Computed values

With DFT (LDA), we obtain for LaLuP2 (R-3m) a calculated band gap E_g of 0.00 eV.
With DFT-r2SCAN, we obtain for BaKAs (No. 189) an orientationally averaged effective hole mass (harmonic average) of 0.376 m0, a G_Hill of 14.31 GPa, an E_VRH of 36.57 GPa, a C11 of 44.89 GPa and a C12 of 21.38 GPa.
With DFT-r2SCAN, we obtain for AlScCs₂F₄Cl₄ (No. 139) an E_form of -3.02 eV/atom.
With DFT-r2SCAN, we obtain for Ni4Ag3 (I4/mmm) a speed of sound (shear waves, polycrystal) of 2.215 km/s and a θ_D from elastic constants of 311.9 K.
With MACE-MPA-0 (machine-learned potential), we obtain for SrB2PbO6 (R-3) (+3% biaxial strain in the (0001) plane) a ΔE vs. the undeformed cell of 13.54 meV per atom and a mean in-plane stress σ_∥ (positive = tensile) of 5.380 GPa.
Calculations on Y2O (P-3m1) (on the lattice of Sc2O) with HSE12s yield a calculated band gap E_g of 0.00 eV.
With DFT-PBEsol, we obtain for Zn₂HgMgTe₄ (No. 40) an electron band mass of 0.07 m0.
Calculations on Pt₃CoLa₂Ge₄ (No. 115) (treated as non-magnetic) with optB86b-vdW yield a calculated band gap E_g of 0.00 eV.
Calculations on Fe₂BeSi (No. 123) with PET-OMat-S (machine-learned potential) yield a minimum optical phonon frequency ω_min at the Γ point (imaginary modes negative) of 206.2 cm^-1.
Calculations on tetragonal FeBiO₃ (uniaxial [110] strain of +2.4%) with PBEsol+DMFT yield a maximum long-time d-shell magnetic moment in the paramagnetic phase of 4.667 μ_B and a maximum equal-time d-shell moment of 4.697 μ_B.
With HSE06+D3(BJ), we obtain for C₈H₁₆N₂O₈S₂ (No. 2) (at 2 GPa) a calculated min. direct gap of 4.587 eV.
Calculations on CoPb₂TeO₆ (No. 148) (+3.6% uniaxial deformation along [0001], cell otherwise fixed) with DFT-HSE06 yield an average nearest-neighbor distance of 2.086 Å, a shortest Te–X distance (X in the first shell) of 1.932 Å and a longest Te–neighbour distance in the first coordination sphere of 1.932 Å.
Calculations on HgCdSeTe (No. 25) (under biaxial strain of +3% in the (010) plane) with Stillinger-Weber (force field) yield a ΔE vs. the undeformed cell of 13.40 meV per atom and a mean in-plane stress σ_∥ (positive = tensile) of 2.245 GPa.
Calculations on LaZrNi2Ge2 (P-3m1) with MACE-MPA-0 (machine-learned potential) (remark: without LO-TO splitting) yield a highest optical phonon frequency at Γ of 217 cm^-1.
With PET-OMat-S (machine-learned potential), we obtain for NbHfSi₂C₄ (No. 156) a compression modulus of 174 GPa.
Calculations on In₄BPAs₄ (No. 44) with TASK (remark: doubtful: the gap is so narrow that the bands may be crossed or inverted) yield a calculated band gap E_g of 0.13 eV.
With SevenNet-l3i5 (machine-learned potential), we obtain for Co₂IrZr₃ (No. 164) (remark: not the ground state) a minimum optical phonon frequency ω_min at the Γ point (imaginary modes negative) of -55.75 cm^-1.
With OFR2, we obtain for MnAl (P4/mmm) (+1.5% uniaxial strain along [110]) (remark: doubtful: the cell isn't fully relaxed) a V/N of 12.9 Å3/atom.
With r²SCAN+D3(BJ), we obtain for La₆SiC₂I₆ (No. 12) a calculated min. direct gap of 0.660 eV.
With DFT-PBEsol, we obtain for Ga₃AgCa (No. 107) an average DOS within approximately ±0.2 eV of the Fermi level of 0.347 states/eV per atom.
With DFT-PBEsol, we obtain for Be₂Cd₃SSe₄ (No. 160) a V/N of 22.8 Å3/atom.
With r²SCAN+D3(BJ), we obtain for C₂₀H₁₆ (No. 2) (at 1.5 GPa) (remark: doubtful: the cell isn't fully relaxed) an orientationally averaged effective hole mass (harmonic average) of 2.648 m0.
With DFT-r2SCAN, we obtain for InCuAg₂S₄ (No. 39) an average DOS within approximately ±0.4 eV of the Fermi level of 0.636 states/eV per atom and a configurational energy (I4̄ ordering taken as zero) of 6.564 meV per atom.
Calculations on TiSSe (No. 24) (uniaxial [010] strain of -1%) with DFT-PBEsol yield a minimum optical phonon frequency ω_min at the Γ point (imaginary modes negative) of 53.03 cm^-1, an average electronic part of the relative permittivity of 8.836 and a n_avg (long-wavelength limit, mean over directions) of 2.973.
With HSE12, we obtain for WMo₃Ni₄O₁₆ (No. 5) a calculated band gap E_g of 3.49 eV.
Experimentally, ZnTiO3 (R-3) has a = 5.08, c = 13.933 Å (ilmenite) and a density of 5.16 g/cm³. With DFT-HSE06, we obtain for ilmenite-type ZnTiO3 (R-3) a lattice parameter a of 5.073 Å, a unit-cell edge length c of 13.93 Å, a D_calc of 5.174 g/cm3, an average nearest-neighbor distance of 1.900 Å, a shortest O–X distance (X in the first shell) of 1.867 Å and a longest O–neighbour distance in the first coordination sphere of 2.245 Å.
With PET-MAD-S 1.6+D3(BJ) (machine-learned potential), we obtain for Na2MgSnS4 (I-42m) a compression modulus of 36 GPa.
Calculations on Ni₄PtCoMn₄ (No. 83) (under biaxial strain of +3% in the (001) plane) with DFT-HSE06 (remark: not the ground state) yield a net magnetization of 2.09 Bohr magnetons per atom.
With DFT-HSE06, we obtain for Co₂Au₂TeO₆ (No. 12) (under biaxial strain of +4.5% in the (010) plane) a maximum atom-resolved spin moment of 2.718 μ_B.
Calculations on Bi₂ScSeS₃Cl (No. 8) (under biaxial strain of +1.5% in the (001) plane) with DFT-HSE06 yield a V/N of 25.9 Å3/atom.
With rev-vdW-DF2, we obtain for SnTeS4 (P-1) (+1% biaxial strain in the (100) plane) an electron band mass of 0.56 m0.
With r²SCAN+rVV10, we obtain for AgF₂ (No. 71) (under biaxial strain of +4.5% in the (010) plane) an average DOS within approximately ±0.2 eV of the Fermi level of 0.584 states/eV per atom and a mean carrier speed at the Fermi energy of 2.165 10⁵ m/s.